Simulation summary

Task: estimate the PBE0-1/3 result for Sr2Ca2AsBiO (I4mm) (+3% biaxial strain in the (110) plane).
Answer: computed direct gap Eg,dir 2.830 eV and median optical excitation energy 5.625 eV

Task: estimate the RS-DDH result for GeS2 (I-42d) (+3% uniaxial strain along [001]).
Answer: computed direct gap Eg,dir 4.135 eV

Task: estimate the mBJ result for Bi1 O6 P1 Sr2 (Cmc21, No. 36) (lattice fixed to that of Ca2BiPO6).
Answer: computed direct gap Eg,dir 4.628 eV

Task: estimate the HSE06 result for Na1 Sb1 Se2 (R-3m, No. 166).
Answer: computed direct gap Eg,dir 1.488 eV
As measured, Na1 Sb1 Se2 (Fm-3m) has a band gap of 1.3 eV (298 K, approximate).